DFT results

[r²SCAN] Cr4GaAl in P4/mmm, tetragonal: plasma frequency = 1.32 eV, rms Fermi velocity = 2.28 ×10⁵ m/s, resistivity times mean free path = 76.3 ×10⁻¹⁶ Ω m², lowest plasma frequency = 0.72 eV, highest plasma frequency = 1.54 eV, resistivity times mean free path along best axis = 58.4 ×10⁻¹⁶ Ω m²
[r²SCAN] CrRhIr2 in Ama2, orthorhombic: plasma frequency = 4.27 eV, rms Fermi velocity = 3.33 ×10⁵ m/s, resistivity times mean free path = 9.57 ×10⁻¹⁶ Ω m², lowest plasma frequency = 3.12 eV, highest plasma frequency = 4.75 eV, resistivity times mean free path along best axis = 7.93 ×10⁻¹⁶ Ω m²
[r2SCAN+rVV10] Cu3GaTe4 in Pmn2_1, orthorhombic: plasma frequency = 3.18 eV, rms Fermi velocity = 4.32 ×10⁵ m/s, resistivity times mean free path = 22.0 ×10⁻¹⁶ Ω m², lowest plasma frequency = 2.89 eV, highest plasma frequency = 3.35 eV, resistivity times mean free path along best axis = 19.7 ×10⁻¹⁶ Ω m²
[r²SCAN] Ca2CuAl2 in Immm: plasma frequency = 4.00 eV, rms Fermi velocity = 5.64 ×10⁵ m/s, resistivity times mean free path = 18.5 ×10⁻¹⁶ Ω m², lowest plasma frequency = 2.77 eV, highest plasma frequency = 4.55 eV, resistivity times mean free path along best axis = 14.3 ×10⁻¹⁶ Ω m²